## zinc blende AlN with Dy on 25% of the cation sites, stress-free, one quasi-random Al36Dy12N48 cell
r²SCAN+rVV10 results
remark: the same calculation in HSE06 missed its lab check; 4f levels left out
computed band gap (counting any defect levels): 3.2 eV

## transition state of the gas-phase abstraction Ru(MeCp)2 + OH → Ru(cyclo[C(CH2)CHCHCHCH])(MeCp) + H2O, on the doublet potential energy surface
ωB97X-D3(BJ) results
C-H distance (breaking bond): 1.21 Å
C-H Mayer bond order (breaking bond): 0.70
O-H distance (forming bond): 1.34 Å
O-H Mayer bond order (forming bond): 0.34

## hydroxylated α-cristobalite SiO2(101) (single silanols, 4.9 OH/nm²), band of the symmetric C-H stretch of CH3 bonded to In (2 modes per cell) at the reacting site after the step Hf-O-H* + InMe3 → Hf-O-InMe2* + CH4 (earlier: HfCl4 binds at O-H and loses Cl as HCl, then H2O replaces the grafted group's Cl with OH, releasing HCl (three times)), cell covering 1.6 square nanometres
rev-vdW-DF2 results
remark: the product may have lower forms
mean length of the stretching bonds: 1.099 Å

## hydroxylated α-Al2O3(0001) termination with 15.3 μ-OH/nm², C atom (in a molecule with no bond to the surface; bonded to H, 2 C and Ru; one of 4 alike) of intact adsorbed tricarbonyl(1,3-cyclohexadiene)ruthenium, surface coverage 0.73 nm⁻²
HSE06 ΔSCF on r²SCAN+rVV10 geometries results
remark: its lab check passed, but had no case like this
core-level C 1s binding energy (from the vacuum level of the adsorbate-free surface, calibrated to one measured line): 289.26 eV

## the gas-phase dissociative ionization e⁻ + Si(GeH3)(NMe2)3 → Si(NMe2)3 + GeH3⁺ + 2 e⁻
B2GP-PLYP-D3(BJ)//ωB97X-D3(BJ) results
remark: not checked against measurements
thermochemical threshold energy at 0 K: 11.17 eV

## gaseous Sc(OEt)3, name: triethoxoscandium
binary-encounter-Bethe (BEB) theory on Hartree-Fock orbitals with an ωB97M-V threshold results
remark: not checked against measurements
total electron-impact ionization cross section at 10 eV: 0.0730 Å²
total electron-impact ionization cross section at 12 eV: 0.510 Å²
total electron-impact ionization cross section at 15 eV: 2.30 Å²
total electron-impact ionization cross section at 20 eV: 7.17 Å²
total electron-impact ionization cross section at 30 eV: 14.8 Å²
total electron-impact ionization cross section at 50 eV: 21.7 Å²

## amorphous InGaZnO4 (cooled at 270 K/ps), O atom (neighbours Zn at 2.05 Å (which has 4 O), In at 2.13 Å (5 O), In at 2.14 Å (5 O), In at 2.24 Å (5 O)), defect-free, quenched sample 8, 1 eV broadening, energy scale calibrated to ZnO's measured peak
LAK with a full core hole on r²SCAN geometries results
remark: not checked against measurements; a learned potential made the glass
peak cross-section of the O K-edge absorption (1st of 3 peaks): 1.23 Mb
peak cross-section of the O K-edge absorption (2nd of 3 peaks): 0.68 Mb
peak cross-section of the O K-edge absorption (3rd of 3 peaks): 0.49 Mb

## bare Ta(110), surface Ta atom (bonded to 14 Ta, and to N of the adsorbate; 2.2 Å below the adsorbate-free surface's top heavy atom) beside reacted NO (split into N (on Ta) and O (on Ta)), coverage 0.81 per nm²
r²SCAN on r²SCAN+rVV10 geometries results
remark: other products may be lower
Bader charge of Ta (ground state): 0.32 e
Bader charge of Ta (with the core hole, counting its charge): -0.56 e